Simulation summary

NaYSSe in R3m, P substituting for Se, 1 in 7
functional: HISS
net spin moment of the cell: 1 μB

Ta3Mo3Si8 in Amm2
functional: MACE-MPA-0 (machine-learned potential)
transverse speed of sound in a polycrystal: 3.949 km/s
elastic Debye temperature: 537.2 K

Rh2TiHfSi2 in Pmn21
functional: PET-OMat-S (machine-learned potential)
formation energy: -1.03 eV/atom

Rb2GeCl4Br2 in I4/mmm, point defect Te_Cl, 1 in every 16 substituted
functional: r2SCAN+rVV10
net spin moment of the cell: 1 μB
largest spin moment on one atom: 0.449 μB